Within r2SCAN+rVV10, against HSE06's band edges, Ca on In's site in NaLi3Cd2In4S10 (P21) is found to have a defect's donor level, below the conduction-band bottom of 2.12 eV, a defect's acceptor level, above the valence-band top of 1.07 eV and a defect's deepest level, from the nearer band edge of 1.07 eV.
The (010) surface of monoclinic TiO (C2/m) was studied in r2SCAN+U, where its adsorption energy of H2O on a metal or metalloid ion equals -0.63 eV, its adsorption energy of NH3 on a metal or metalloid ion equals -0.81 eV and its adsorption energy of H2O on a metal or metalloid ion less that of NH3 equals 0.17 eV.